Calculated properties

| compound | space group | case | method | remark | result |
|---|---|---|---|---|---|
| hexagonal lanthanum oxide | - | Bi_La defect, μ_tot(q = -1) = 1 μB, μ_tot(q = -2) = 0 μB | HSE06 + one-dimensional multiphonon theory | one charge is never the lowest (negative U); the same atoms are lower as another defect; depends on where the coupling is taken; such values missed their lab check badly, and real capture can be far faster | direct non-radiative multiphonon capture cross-section for electrons at room temperature, defect initially in charge state -1 1e-16 cm²; direct non-radiative multiphonon capture cross-section for electrons at 150 K, defect initially in charge state -1 3.4e-17 cm²; direct non-radiative multiphonon capture cross-section for electrons at 450 K, defect initially in charge state -1 1.7e-16 cm²; electron capture coefficient Cn at room temperature by direct multiphonon capture, initial charge state -1 1.2e-09 cm³/s; Ea of the electron capture cross section around 300 K, defect initially in charge state -1 0.04 eV |
| non-crystalline HfO₂ layer over a non-crystalline InGaZn₄O₇ underlayer | - | Ga atom (bonded to 4 O at 1.82 to 1.93 Å; 2.8 Å from the defect's centre; 0.8 Å into the amorphous InGaZn4O7 from the interface) at an O vacancy (charge +2; 0.6 Å into the amorphous InGaZn4O7 from the interface) in a stack | HSE06 ΔSCF | atoms' shifts narrowly missed their lab check; one small model of the interface; includes a wider rearrangement of the stack | Ga 2p chemical shift relative to the same atom in the absence of the defect 0.19 eV |
| CH3CH(CH3)NCCH3 adsorbed on Al-terminated NiAl(100) | - | - | rev-vdW-DF2 | this method missed its lab check | ΔE_form with CH₄, NH₃ and H₂ gases as the energy reference 2.49 eV |
| diamond cubic silicon | - | Pt_Si-Liᵢ, charge -1, spin 1, about Cs symmetry, nucleus: Si with 4 Si at 2.36 Å, 5.96 Å from the atom with the most spin, mean of 4 alike | r²SCAN on HSE06 geometries | the ground state is unsure; sensitive to the k-mesh; the isotropic part lacks core polarization | isotropic hyperfine constant a(²⁹Si) -19.7 MHz; b(²⁹Si) (A∥ = a + 2b) -1.83 MHz |
| the aqueous cleavage of the Si-N bond of SiF3-N(SiH3)2 (a cluster model of silicon nitride) by OH⁻ | - | 4 further explicit waters, etchant at 1 mol/L, associative path | PBE0-D3(BJ)/SMD//B3LYP-D4 | this method missed its lab check | G_rel of the reactant complex (RC) at 25 °C, with the infinitely separated reactants set to zero 37.2 kJ mol⁻¹; relative Gibbs energy of TS2 (2 H transfers, 25 °C, separated reactants = 0) 1.5 kJ mol⁻¹; relative Gibbs energy of the adduct INT2 (25 °C, separated reactants as zero) -75.1 kJ mol⁻¹; ΔG(separated reactants → TS3, 25 °C) for Si–N cleavage coupled with 2 H transfers -1.5 kJ mol⁻¹; relative free energy of the product complex (PC) at 25 °C, with the sum of the isolated reactants set to zero -88.8 kJ mol⁻¹ |
| amorphous SiBCN with 8% H (modelled as Si28B24N54C8H10) | - | reaction B-N + HBr → B-Br + H-N of one molecule with one B-N bond, at one 1.43 Å bond picked as typical, with the attacked B bonded to 2 N and 1 C, and the leaving N to 2 B and 1 Si at angles of 107° and 120° to the bond | r²SCAN+rVV10 | the glass is a bond-switching model; this glass's gap and easiest reactions may be those of defects; the highest of 2 saddles; the attacked bond doesn't fully break | change in zero-point energy from the isolated gas molecule and empty glass to the transition state 0.02 eV |
| dissociation of adsorbed N₂H₄ into adsorbed NH₂NH and H on CO-precovered Mo(110) (12.5 CO per nm²) | - | slab area 1.12 × 10⁻¹⁴ cm² per cell | harmonic transition-state theory on r²SCAN+rVV10//rev-vdW-DF2 | the same calculation in rev-vdW-DF2 missed its lab check on clean surfaces' barriers; any barrier to entering the layer is left out | log10(sr) at 300 °C, with sr the reactive sticking coefficient without blocking by the layer 0.0 |
| Zn₂SnO₄ (zinc orthostannate) | P4₁22, no. 91 | Na_Sn defect | DD-RSH-CAM | this charge state isn't settled | distance between Na and its nearest neighbor O in the -1 charge state 2.17 Å; sodium displacement from the lattice site in the -1 charge state 0.25 Å; distance between Na and its nearest neighbor O in the -2 charge state 2.21 Å; sodium displacement from the lattice site in the -2 charge state 0.07 Å; distance between Na and its nearest neighbor O in the -3 charge state 2.23 Å; sodium displacement from the lattice site in the -3 charge state 0.05 Å |
| gas-phase abstraction Mo((CH3)3CN)2Cl2 + H → Mo(CH3C(CH2)(CH3)N)((CH3)3CN)Cl2 + H2 | - | - | transition-state theory with Eckart tunneling on ωB97M-V//ωB97X-D3(BJ) | not checked against measurements | log10(k∞/k_coll) at 100 °C -7.8; log10(k∞/k_coll) at 200 °C -6.7; log10(k∞/k_coll) at 300 °C -5.9; log10(k∞/k_coll) at 400 °C -5.3 |
| glassy Ga₂O₃ | - | O atom (bonded to 3 Ga; 2.83 Å from the defect) at an O vacancy holding one H (charge +1; as H on metal; the missing O was bonded to 3 Ga; nearest metals Ga at 1.8 Å, Ga at 2.1 Å, Ga at 2.4 Å, Ga at 3.2 Å and Ga at 3.5 Å) | DFT (r2SCAN) | such values missed their lab check; a learned potential made the glass | NQCC C_Q for ¹⁷O 4.22 MHz; ηQ 0.48 |
| [Hg(C₂O₄)₂(H₂O)₃]2- in aqueous media | - | octahedral, singlet, ligand bound by 3 carboxyl O; ligand, in any protonation state: oxalate | ωB97M-V/SMD//B3LYP-D4 with 12 explicit outer waters | - | sum of IAO charges on the outer-shell water molecules -0.25 e |
| AlH2(iPr-amd) adsorbed on Al/Cu-terminated θ-CuAl2(101) | - | iPr-amd: N,N'-diisopropylacetamidinate | detailed balance with unit sticking on r²SCAN+rVV10//rev-vdW-DF2 | the same calculation in rev-vdW-DF2 missed its lab check on binding energies | desorption rate constant at 200 °C, log10(k/s⁻¹) 0.3; desorption rate constant at 300 °C, log10(k/s⁻¹) 3.6; desorption rate constant at 400 °C, log10(k/s⁻¹) 5.9 |
| pristine Ru(0001) slab | - | band of the rock of CH3 bonded to C (the 3rd highest in wavenumber of 4 such; 2 modes per cell) at the reacting site before the step ZnEt* → Zn* + Et* (earlier: ZnEt2 dissociates at its bond to Et), computational cell 1.0 nm² in area | r²SCAN+rVV10 | not checked against measurements | infrared intensity per cell for polarization perpendicular to the surface 0.1 km/mol |
| amorphous indium gallium zinc oxide with an atomic ratio of In:Ga:Zn = 1:3:6 | - | Ga atom (bonded to 5 O at 1.85 to 2.03 Å), melt-quench model no. 5, without defects | DFT (r2SCAN) | such values missed their lab check; a learned potential made the glass | NQCC C_Q for Ga-71 15.4 MHz; ηQ 0.32 |
| reaction Ni(EtCp)* + H* → Ni* + EtCpH* on Ni/Si-terminated NiSi(010) (axes b < a < c) | - | EtCpH: 1-ethylcyclopentadiene | rev-vdW-DF2 | this method missed its lab check; the surface itself rearranges; only an estimate, as no saddle converged | activation energy Ea (reference: reactants adsorbed separately) 2.10 eV |
| pristine Ir(111) slab | - | band of the Ir-C stretch of CH3 bonded to Ir (one mode per cell) at the reacting site after the step Pt(MeCp)Me3 → Pt(MeCp)Me2* + Me*, computational cell 1.0 nm² in area | rev-vdW-DF2 | not checked against measurements; other bonds also changed, which the equation doesn't show; the product may have lower forms | infrared intensity per cell for polarization perpendicular to the surface 0.0 km/mol |
| amorphous Si₃N₄ at surface coverages of 4.3 nm⁻² for NH₂ and 4.3 nm⁻² for NH | - | band of the antisymmetric N-C stretch of CH3 bonded to N (mixed with the rock of CH3 bonded to N; the higher in wavenumber of 2 such; 3 modes per cell) at the reacting site after the step N-H* + Hf(NMe2)4 → N-Hf(NMe2)3* + HNMe2, computational cell 1.2 nm² in area | rev-vdW-DF2 | not checked against measurements; one small patch, and a learned potential made the glass; the product may have lower forms | infrared intensity per cell for polarization perpendicular to the surface 10 km/mol |
| polar orthorhombic (Pca21) HfO2 with Mg on 3.12% of the cation sites and Nb on 6.25% of the cation sites | - | stress-free, one quasi-random Hf29Nb2MgO64 cell, uniform polarization reversal with oxygen crossing the cation planes, through Pbcm | r²SCAN+rVV10 | - | saddle-point volume per cation site 32.13 Å3; calculated electronic band gap (at the transition state) 3.66 eV |
| Cu substituting for Ni at the coincidence interface of NiAl(110) with Ta-terminated WC-type TaN(0001) | - | one solute atom per 1.51 nm², matched at 13:20 surface cells, rotated by 16.1°, TaN strained by 1.5% and -0.6% | DFT (r2SCAN) | not checked against measurements; an idealized interface, with no sites tried inside the TaN; the host has moments that may be an artifact; the conductor would break within itself first | free surface segregation energy, bulk NiAl substitutional site → NiAl fracture surface (negative when surface-bound) -0.38 eV |
| perovskite-phase NaNbO₃ | - | stress-free, space group Cc | r²SCAN+rVV10 | not checked against measurements | shortest pseudocubic lattice constant 3.894 Å; middle pseudocubic lattice constant 3.897 Å; longest pseudocubic lattice constant 3.897 Å; volume per formula unit 59.13 Å3; maximum displacement from an ideal lattice site 0.40 Å |
| TiSi₂ (titanium disilicide) | Fddd, no. 70 | randomly distributed Zn_Si substitutional defects, 11.9 defects per 100 lattice sites, i.e. 18% of the Si sublattice | DFT (PBEsol) | - | shortest Zn–Zn distance 2.59 Å; minimum interatomic distance r_min for Zn-Ti pairs 2.57 Å; minimum interatomic distance r_min for Zn-Si pairs 2.51 Å; shortest Ti–Ti distance 2.93 Å; minimum interatomic distance r_min for Ti-Si pairs 2.47 Å; shortest Si–Si distance 2.46 Å |
| amorphous InGaZnO4 with 6.9 OH per nm² | - | band of the bend of OH bonded to Ga (one mode per cell) at the reacting site after the step O-SiH2(NEt2)* + H2O → O-SiH2(OH)* + HNEt2 (earlier: SiH2(NEt2)2 binds at O-H and loses NEt2 as HNEt2), 1.2 nm² cell | r²SCAN+rVV10 | such values missed their lab check in r2SCAN+rVV10; one small patch, and a learned potential made the glass; the product may have lower forms | harmonic frequency 837 cm^-1 |
| baddeleyite-type hafnium oxide | - | W_Hf-V_O, O site surrounded by 4 Hf atoms averaging 2.20 Å away, m_tot(q = +2) = 2 μB, m_tot(q = +1) = 1 μB, q = +2 not in its ground-state configuration | hybrid DFT (HSE06) | such energies were too low in their lab check | vertical PL energy, conduction band electron captured by the defect at q = +2 1.54 eV; optical ionization energy (vertical) for electron detrapping from charge +1 3.71 eV |
| diffusion of the pair of substitutional Si and a vacancy on Al sites along the coincidence interface of Al3Sc(111) with Ta-terminated WC-type TaN(0001) | - | matched at 1:4 surface cells, rotated by 0°, TaN strained by -1.6% and -1.6% | RPBE | the same calculation in r2SCAN missed its lab check; an idealized interface | ΔEm ([101̄]) 1.15 eV; ΔEm ([1̄21̄]) 1.15 eV; lowest-direction migration energy relative to bulk 0.16 eV; migration barrier in the easiest direction minus the bulk's, plus the segregation energy 0.16 eV |
| splitting of surface-bound N(CH₃)₂ into adsorbed CH₃NCH₂ and one hydrogen adatom on the silicon-terminated (110) face of Mo₃Si precovered with 11.8 oxygen atoms per square nanometer | - | slab area 1.35 × 10⁻¹⁴ cm² per cell | RPBE//rev-vdW-DF2 | the surface itself rearranges; the layer has a lower arrangement that the search missed | transition-state energy relative to the adsorbed reactant 1.06 eV |
| Zn at the Σ5 (001) twist grain boundary in fcc Rh | - | substituting for Rh, 1.38 solute atoms per nm² | DFT (r2SCAN) | - | shortest zinc-rhodium distance 2.47 Å; Bader charge of the Zn solute 0.47 e; expansion normal to the boundary relative to the clean boundary -0.01 Å |
| interstitial Zn near the amorphous-SiO₂-on-amorphous-InGaZnO₄ interface (model 2) | - | 3.9 Å into the amorphous SiO2 from interface 2, bonded to 3 O at charge +2, unbonded at charge 0 | hybrid DFT (HSE06) | one site in one model; one charge is only metastable; this method missed its lab check; includes rebonding | vertical transition level relative to the a-InGaZnO₄ valence band maximum, q = 0 → +1 1.88 eV; reorganization energy in the final charge state, q = 0 → +1 1.55 eV; ΔQ (+1/0) 10.0 amu^½ Å |
| clean ZrN(100) surface | - | ordered monolayer of the thiol C8H18S (R-SH → RS* + ½ H2, R = octyl), 3.82 molecules per square nanometre, with 2 in the computational cell | r²SCAN+rVV10 on rev-vdW-DF2 geometries | not checked against measurements | ΔE_rxn per molecule (vs uncoated surface + gas, negative if favourable) -2.73 eV; bare-substrate work function 2.29 eV |
| C at the Σ5 (310)[001] symmetric tilt grain boundary in bcc Ta | - | one solute atom per 1.04 nm² | DFT (PBEsol) | the same calculation in r2SCAN missed its lab check | E_seg at the most stable segregation site, relative to an interstitial site in bulk Ta (negative if bound) -1.04 eV |
| C (carbon) | Fd3̄m, no. 227 | V_C-V_C, μ_tot(q = +2) = 0 μB, μ_tot(q = +1) = 1 μB | DFT (r2SCAN) | one charge would lose its carrier to a band; this method missed its lab check | ε(2+/1+) − Ev -0.16 eV; Ec − ε(2+/1+) 4.52 eV |
| a Ga dangling bond (backed by two As and one O) near the interface of Al2O3 on cation-terminated In0.5Ga0.5As(001) | - | 0.5 Å into the In0.5Ga0.5As from interface 1, the upper cation-terminated (001) face of In0.5Ga0.5As against Al2O3, total charge 0, reaction: among the atoms of Ga• + HCl, a step that breaks As-In, In-O, O-Al and Cl-H and forms In-O, In-Cl, Ga-H and Al-O | r²SCAN+rVV10 | one path at one site in one model; an end point may not be fully relaxed; the reactants have a lower arrangement; not checked against measurements | total-energy change from initial to final state -0.37 eV |
| Ge₄SeS₃ | P1̄, no. 2 | As_S defect, ordered alloy phase, 2i site with 3 Ge in the first coordination shell, ⟨d⟩ = 2.44 Å, atoms exchanged with pure-element reservoirs | rev-vdW-DF2 with HSE06 band edges | not checked against measurements | ΔHf (EF = E_VBM + Eg/2) 1.04 eV; defect charge state q (EF at midgap) -1 e |